Computed values

Formula & Symmetry & Theory & Bulk modulus [GPa] \\
\hline
CsCo24Ge26 & P-62m & r2SCAN & 91 \\